Calculated properties

amorphous InGaZnO4, O atom (bonded to 2 Ga and 1 Zn; 3.24 Å from the defect) at an O vacancy holding one H (charge +1; as H on metal; the missing O was bonded to 1 In, 1 Ga and 2 Zn; nearest metals Ga at 1.9 Å, In at 2.3 Å, Zn at 2.6 Å, Zn at 3.1 Å and In at 3.6 Å) | LAK on r2SCAN geometries (remark: such values missed their lab check; a learned potential made the glass; includes a lasting rearrangement of the glass) | electric quadrupole coupling constant C_Q of the O-17 nucleus: 5.38 MHz